Simulation summary

Task: estimate the r²SCAN result for hexagonal close-packed Ru(0001) with randomly deposited, annealed H at an areal density of 7.9 atoms/nm² (mean value from 2 model surfaces, 101 Å² per periodic surface cell).
Answer: mean Ru-H bond length at the interface with the substrate, added-atom bonds only 1.89 angstrom